DFT results

Formula & Space group & System & Method & λe-ph \\
\hline
CaMo6S8 & R-3, no. 148 & - & linear response in PBEsol & 1.04 \\
Be3N3Ti & P63/mmc, no. 194 & spin-orbit: if heavy & linear response in r2SCAN & 0.65 \\
Li3MgSi4 & C2, no. 5 & - & linear response in r2SCAN & 0.66 \\
C2HfN2Nb2Ta & I4/mmm, no. 139 & - & linear response in PBEsol & 1.12 \\